Calculated properties

Calculations on trigonal B3As2Sb (P3m1, no. 156) (under biaxial strain of -2.25% in the (10-10) plane, other dimensions fixed) with B3PW91 yield a computed smallest direct gap of 2.724 eV.
Calculations on monoclinic ordered CuAlSe0.5S0.5Te (C2, no. 5) (uniaxial strain ∥ [010]: +3%, transverse dimensions constant) with optB88-vdW yield a computed smallest direct gap of 0.626 eV.
Calculations on tetragonal Pd5InAs (P4/mmm, no. 123) with r²SCAN yield an E_f of -0.5 eV atom⁻¹.
Calculations on NbCr3C4 (Pm-3m) with GGA-PBEsol yield an average DOS within approximately ±0.4 eV of the Fermi level of 0.868 states/eV per atom, a spin polarization around the Fermi energy of 42.23 %, a Voigt–Reuss–Hill shear modulus of 145.6 GPa, a Hill-averaged Young's modulus of 365.8 GPa, a highest Γ-point phonon frequency of the simulation cell of 742.4 1/cm and a maximum local spin moment of 1.236 Bohr magnetons.